Simulation summary

wurtzite AlN in P63mc, Ge on Al's site next to a vacancy of N, charge +1, spin 1/2, about Cs symmetry, nucleus: Al with 3 N at 1.86 to 1.89 Å, 3.11 Å from the atom with the most spin, mean of 2 alike
functional: DFT-HSE06
e²qQ/h of ²⁷Al: 13.5 MHz
nuclear quadrupole coupling asymmetry η: 0.35
net unpaired spin inside the atomic Voronoi polyhedron: 0.142 electrons
PAW-sphere s spin population of the atom: 0.013 electrons
site-projected net spin of p character (PAW sphere): 0.022 electrons
Nd↑ − Nd↓ in the atom's PAW sphere: 0.008 electrons

a-SiC:H with 42 at.% H (modeled as Si40C44H60), reaction Si-C + HCl → Si-Cl + H-C of one molecule with one Si-C bond, 3 typical bonds, averaged
functional: r²SCAN+rVV10
remark: barely checked against measurements; the glass is a bond-switching model; probably about 0.2 eV too low, to judge by coupled cluster on molecules; many such bonds gave no path; at some sites a higher saddle may lie on the way
transition-state energy relative to the gas-phase molecule and pristine glass: 2.59 eV
activation energy Ea from the lowest-energy pre-reaction state at the bond: 1.68 eV